[DFT (r2SCAN)] amorphous mixed oxide of indium, gallium and zinc in the atomic proportions 1:1:2, O atom (bonded to 1 In and 2 Zn; 3.61 Å from the defect) at interstitial H (charge +1; as a hydroxyl; nearest metals In at 2.5 Å, In at 2.6 Å, Zn at 2.7 Å, In at 2.8 Å and Zn at 2.8 Å) (remark: not checked against measurements; a learned potential made the glass; without the cell's charged background, about 0.2 eV higher per unit of positive charge; with the core hole its sign may differ): O 1s binding energy shift without final-state effects, relative to the O average in the defect-free film = -0.16 eV, change in the atom's initial-state O 1s binding energy on introducing the defect = 0.01 eV
[r2SCAN+rVV10] a free-standing (100) film of 2 cation layers cut from cubic (Fm-3m) HfO2, bare, held to its symmetry (remark: not checked against measurements; keeps its phase only while its symmetry is held; the k-mesh can miss a band edge): E_vac − E_VBM averaged over both surfaces = 7.33 eV, mean electron affinity of the two faces = 6.19 eV, theoretical energy band gap (counting any surface states) = 1.14 eV
[LC-ωPBE-D3(BJ)/SMD//B3LYP-D4 with no outer waters] the aqueous conversion of [La(NH2OH)(H2O)7]³⁺ (dodecahedral, singlet, ligand bound by 1 O on N, protonated at amine N) to [La(NH2OH)(H2O)8]³⁺ (capped square antiprismatic, singlet, ligand bound by 1 O on NH, protonated at coordinated O on N), balanced by liquid water; ligand, in any protonation state: hydroxylamine (remark: not checked against measurements): standard ΔG at 25 °C = 6.2 kJ/mol
[rev-vdW-DF2//r2SCAN+rVV10] HfCl4 adsorbed on Si(111), with one F on each top Si atom, coverage 0.87 per nm², intact (remark: not checked against measurements; an idealized termination; at best metastable, as a reacted form is lower in r2SCAN+rVV10): adsorbate binding energy Eb (more negative = stronger binding) = -0.29 eV